{"formula": "Nb2WMoSe8", "sg": "P3m1", "case": "V substituting for Nb (site 1 of 2), 1 in 8", "xc": "PBEsol+DMFT", "largest local d moment surviving at long times in the paramagnet [Bohr magnetons]": 1.024, "largest instantaneous d-shell magnetic moment [Bohr magnetons]": 2.024}
{"formula": "AgGeSc", "sg": "P-62m, No. 189", "xc": "HSE", "mean atomic volume [A^3/atom]": 18.5}
{"formula": "N4YZr4", "sg": "I4/m, No. 87", "xc": "GGA-PBEsol", "stiffness matrix element C33 [GPa]": 464.0, "stiffness matrix element C44 [GPa]": 115.4, "polycrystalline Poisson's ratio ν (Hill average)": 0.237, "longitudinal sound velocity vl (polycrystalline) [km s⁻¹]": 7.403, "polycrystalline shear wave velocity [km s⁻¹]": 4.349, "elastic Debye temperature θD [K]": 600.1}
{"formula": "Al2Cu5V", "sg": "Pmmm, No. 47", "case": "neutral point defect Cu(V), simulation box of 32 atoms", "xc": "DFT-LDA", "remark": "doubtful", "total spin moment per cell [Bohr magnetons]": 1.679}
{"formula": "MoW3", "sg": "C2/m, No. 12", "case": "neutral point defect V(W) (site 3 of 3), Mo-rich limit, 32-atom supercell", "xc": "MACE-MPA-0 (machine-learned potential)", "formation energy [eV]": 3.36}
{"formula": "HgO4Zn3", "sg": "Pmn21, No. 31", "case": "point defect N(O) (site 2 of 3), on 1 of 16 sublattice sites", "xc": "GGA-PBEsol", "substitution energy E_sub [eV]": 4.14}
{"formula": "AlO8ScTa2", "sg": "Cmmm, No. 65", "xc": "GGA-PBEsol", "mean atomic volume [A^3/atom]": 11.0}
{"formula": "CdHg4S2Se3", "sg": "Imm2, No. 44", "case": "(010)-oriented surface, 8.5 Å thick film", "xc": "SOGGA", "E_vac − E_VBM [eV]": 5.41}
{"formula": "GaIrMnPt", "sg": "I-4m2, No. 119", "xc": "r2SCAN+rVV10", "N(E) within ~0.4 eV of EF [states/eV per atom]": 0.238, "largest local magnetic moment (spin contribution) [Bohr magnetons]": 3.936}
{"formula": "AuBi2Sb", "sg": "R-3m, No. 166", "case": "(10-10)-oriented surface, 6.2 Å thick film", "xc": "r2SCAN+D4+SOC", "theoretical energy gap [eV]": 0.00}
{"formula": "Rb2TcBr2I4", "sg": "C2/m", "case": "(001) surface, 18.9 Å film", "xc": "DFT-LDA", "N(E) within ~0.2 eV of EF [states/eV per atom]": 1.353}
{"formula": "NaCd2InS4", "sg": "I-42m", "case": "(100) surface, 15.1 Å film", "xc": "r²SCAN", "E_vac − E_VBM [eV]": 6.03}
{"formula": "MoNb8V2", "case": "thin film exposing the (100) face, thickness ≈ 8 Å, indices referred to the ordered cell, Ta substituted for the outermost V", "xc": "GGA-PBEsol", "theoretical energy gap [eV]": 0.00}
{"formula": "FeIr5", "sg": "Cmmm, No. 65", "xc": "r²SCAN", "N(E) within ~0.4 eV of EF [states/eV per atom]": 0.900, "largest local magnetic moment (spin contribution) [Bohr magnetons]": 3.242}
{"formula": "wolframite-type InO4V", "case": "point defect As(O) (2-fold site), on 1 of 16 sublattice sites", "xc": "MS-PBEl", "remark": "doubtful: it includes the strain energy of another functional's geometry", "substitution energy E_sub [eV]": 3.73}
{"formula": "BeCd3S4", "sg": "I-42m, No. 121", "case": "(100)-oriented surface, 5.6 Å thick film", "xc": "r2SCAN+rVV10", "electron affinity [eV]": 5.16}